r2SCAN + transition-state theory predicts that low-density amorphous InGaZnO₄ (5.24 g/cm³) with one O atom replaced by F (mean of the values at the individual sites) (remark: a learned potential made the glass; not checked against measurements; a lower hop is often missed; one hop doesn't show how mobile it is) has a log₁₀(k/s⁻¹) for the lowest-barrier F hop to another site, q = +1, 100 °C of -3.4, a log₁₀(k/s⁻¹) for the lowest-barrier F hop to another site, q = +1, 250 °C of 1.4 and a log₁₀(k/s⁻¹) for the lowest-barrier F hop to another site, q = +1, 400 °C of 4.0.